Computed values

formula	case	method	remark	mean bond length from V to the ligand's phosphoryl O [Å]	mean bond length from V to oxo [Å]	mean bond length from V to water [Å]	number of hydrogen bonds donated to the outer waters	number of hydrogen bonds accepted from the outer waters
aqueous [VO2(H3PO4)(H2O)3]⁺ ion	octahedral, singlet, ligand bound by 1 phosphoryl O, protonated at phosphoryl O ×3; ligand, in any protonation state: phosphate	B3LYP-D4/C-PCM with 12 explicit outer waters	a species often fell apart among outer waters	1.939	1.612	2.304	7	5